## Br₂ adsorbate on Si(111) with a complete Si–H termination layer, adsorbed as the whole molecule, 0.87 per square nanometre
r2SCAN+rVV10 results
remark: not checked against measurements; at best metastable, as a reacted form is lower in r2SCAN+rVV10
binding energy to the surface (negative if bound): -0.32 eV

## Zr(OtBu)4 adsorbed on hydroxylated α-Al2O3(0001), with 15.3 bridging OH per nm², adsorbed as the whole molecule, 0.73 per square nanometre
rev-vdW-DF2//r2SCAN+rVV10 results
remark: not checked against measurements
binding energy to the surface (negative if bound): -0.94 eV